{"compound": "Ba₅Ga₅Si", "space_group": "P6̄m2", "system": "neutral silicon self-interstitial, 33-atom cell, μi = μi(pure element)", "method": "r2SCAN meta-GGA", "formation energy [eV]": 0.3}
{"compound": "ordered PtS₀.₇₅Se₁.₂₅", "system": "nitrogen substitutional on selenium (site 4 of 5) in a sheet, 20% N substitution", "method": "r²SCAN+D3(BJ)-ATM", "remark": "doubtful", "work function [eV]": 5.2}
{"compound": "Pt5NiCu6", "space_group": "Immm", "system": "neutral Pt vacancy (site 3 of 3), 36-atom cell", "method": "WC", "density of states within about 0.4 eV of the Fermi level [states/eV per atom]": 1.177}
{"compound": "Mg₆SSe₅", "space_group": "C2/m", "method": "PET-OMat-S (machine-learned potential)", "formation energy [eV/atom]": -1.3}
{"compound": "chalcopyrite silver aluminium diselenide", "system": "vanadium substitutional on silver, 25% V substitution", "method": "r2SCAN meta-GGA", "net spin moment of the cell [μB]": 3.958, "largest spin moment on one atom [μB]": 3.011}
{"compound": "keatite (SiO2)", "space_group": "P43212", "system": "F substituting for O (site 1 of 3), 1 in 24", "observed": "undoped SiO2 (α-quartz, P3121): band gap = 8.9 eV", "method": "MS-PBEl", "computed widest gap near the Fermi level [eV]": 2.752, "computed gap between filled and empty levels [eV]": 2.444}
{"compound": "Hf₆NiTe₂", "space_group": "P31m", "method": "r2SCAN meta-GGA", "lattice constant a [Å]": 7.604, "lattice constant c [Å]": 3.665}
{"compound": "ordered Mg₀.₂₅Zn₀.₇₅S₀.₅Te₀.₅", "space_group": "Pm", "method": "GGA-PBEsol", "mean distance from Te to its 4 nearest neighbours [Å]": 2.651}